{"compound": "Ni4CuAuIn6", "space_group": "Immm", "method": "PBE", "density [g/cm³]": 8.720, "mean distance to the nearest neighbour [Å]": 2.645, "lattice constant a [Å]": 5.525, "lattice constant b [Å]": 8.944, "lattice constant c [Å]": 9.127, "mean distance from Au to its 10 nearest neighbours [Å]": 2.771}
{"compound": "wurtzite ZnSe", "space_group": "P63mc", "system": "(10-10) surface, 6.9 Å film", "method": "PBEsol", "ionization energy [eV]": 5.68, "measured": "ZnSe (F-43m): ionisation energy 6.7 eV (sum of band gap and electron affinity)"}
{"compound": "InGaSSe", "space_group": "P-6m2", "system": "neutral antisite gallium on the indium sublattice, 32-atom cell, from the pure elements", "method": "PBE+D3", "remark": "doubtful: it includes the strain energy of another functional's geometry", "defect formation energy [eV]": -0.25}
{"compound": "NiH", "space_group": "Fm-3m", "system": "(001) surface, 5.5 Å film", "method": "PBE", "work function [eV]": 4.59}
{"compound": "Sc4Ir7Si6", "space_group": "Im-3m", "system": "hafnium-on-scandium substitution, 1 in 8", "method": "PBEsol", "density of states within about 0.4 eV of the Fermi level [states/eV per atom]": 0.423}
{"compound": "γ′-WCo3(111) slab", "system": "8.3 Å film", "method": "revPBE", "density of states within about 0.2 eV of the Fermi level [states/eV per atom]": 1.032, "spin polarisation near the Fermi level [%]": -50.53, "largest spin moment on one atom [μB]": 0.667}
{"compound": "InAl2As2Sb(010) slab", "space_group": "Imm2", "system": "4.2 Å film", "method": "r2SCAN+D3(BJ)", "ionization energy [eV]": 4.91}
{"compound": "cobalt aluminate spinel", "system": "neutral missing aluminum atom, 28-atom cell", "method": "PBEsol", "mean outward shift of the defect site's first shell of neighbours [Å]": 0.184, "largest shift of a host atom [Å]": 0.221}
{"compound": "Mo4S6SeTe", "space_group": "Pm", "system": "bromine-on-sulfur substitution (site 5 of 6), 1 in 12", "method": "LDA", "remark": "doubtful: it includes the strain energy of another functional's geometry", "substitution energy [eV]": 1.36}
{"compound": "Mn2ZnS3(001) slab", "space_group": "Immm", "system": "21.4 Å film", "method": "PBEsol", "remark": "not the ground state", "mean distance to the nearest neighbour [Å]": 2.435, "distance between the film's outermost nuclei [Å]": 19.80, "shortest distance between two atoms [Å]": 2.340}
{"compound": "CdZn5S5Se", "space_group": "P3m1", "system": "neutral missing sulfur atom (site 5 of 5), 36-atom cell", "method": "HSE06@PBE", "calculated widest gap near the Fermi level [eV]": 2.532, "calculated gap between filled and empty levels [eV]": 2.532}
{"compound": "Nb2CN", "space_group": "P3m1", "system": "neutral H interstitial, 36-atom cell", "method": "PBE", "density of states within about 0.4 eV of the Fermi level [states/eV per atom]": 0.581}
{"compound": "indium(I) bromide (InBr)", "space_group": "Cmcm", "system": "(010) facet, 18.1 Å film", "method": "PBEsol", "surface energy [J/m2]": 0.12}
{"compound": "Cu", "space_group": "Fm-3m", "system": "Co substituting for Cu, 1 in 27", "method": "PBEsol", "remark": "doubtful: the cell may not be fully relaxed", "lattice constant a [Å]": 3.553, "mean distance from the doped site to its 12 nearest neighbours [Å]": 2.501, "change in volume per atom [%]": -0.498}
{"compound": "InGaAl2O6", "space_group": "Cm", "method": "PBE", "volume [Å³/atom]": 11.2}
{"compound": "LuGa3", "space_group": "Pm-3m", "system": "(111) surface, 4.8 Å film", "method": "WC", "remark": "doubtful", "density of states within about 0.2 eV of the Fermi level [states/eV per atom]": 0.596}